{"formula": "AlInSbBi", "sg": "No. 25", "xc": "DFT (LDA)", "remark": "doubtful: it includes the strain energy of another functional's geometry", "excess enthalpy over a mechanical mixture of P4mm In2SbBi and P4mm Al2SbBi [meV/atom]": 37.83}